Calculated properties

formula, symmetry, case, method, result
tin silicide (Sn3Si5), "C2/c, no. 15", -, PET-OMAD-S (machine-learned potential), volume per atom 24.9 Å^3/atom
rhodium iridium oxide (RhIrO4), "Cmmm, no. 65", biaxially strained by -1% in the (100) plane, PET-MAD-S 1.6 (machine-learned potential), volume per atom 10.4 Å^3/atom
MnFePd3Ni3, Pmm2, -, PET-OMat-S (machine-learned potential), volume per atom 13.1 Å^3/atom
Tl2Ga2SeTe3, "Pmm2, no. 25", under 4.5 GPa, DFT-r2SCAN, DOS within ~0.2 eV of E_F 0.265 states/eV per atom